| Formula | Space group | System | Method | Result |
|---|---|---|---|---|
| AlGaIn₂N₄ | P3m1, trigonal | at 6 GPa | revPBE | volume 13 Å³/atom |
| ordered WS₁.₅Te₀.₅ | P3m1, trigonal | - | PBE+D3(BJ) | lattice constant a 3.234 Å; lattice constant c 12.53 Å; density 8.658 g/cm³; mean distance to the nearest neighbour 2.466 Å; shortest distance from W to its first shell of neighbours 2.407 Å; longest distance from W to its first shell of neighbours 2.709 Å |